Crystal, Space group, System, Functional, Result
Mo2NbSe8Ti, Pmm2, "phosphorus-on-selenium substitution (next to 1 Mo and 2 Ti), 1 in 16", rVV10, DOS within ~0.4 eV of EF 0.521 states/eV per atom
Ca2CdI6, C2/m, "nanosheet, 3 layers", PET-MAD-S 1.6+D3(BJ) (machine-learned potential), cleavage energy 0.21 J/m^2
MnPt2Zr, I-4m2, -, PBEsol, enthalpy of formation -0.73 eV atom⁻¹
ScPtIn2, Cmcm, "(001) surface, 11.4 Å film", r2SCAN+SOC, DOS within ~0.2 eV of EF 0.540 states/eV per atom